gaseous WHCl4⁻, triplet, anion of: tetrachlorohydridotungsten by PBE0-D3(BJ)//ωB97X-D3(BJ) (remark: the singlet is spin-contaminated, so the true gap is probably about twice this) => electronic energy difference (singlet minus triplet) 0.36 eV
gaseous RuF2(NH2)⁺, triplet, cation of: amidodifluororuthenium by r²SCAN-D4//ωB97X-D3(BJ) (remark: the singlet is spin-contaminated, so the true gap is probably about twice this) => electronic energy difference (singlet minus triplet) 0.28 eV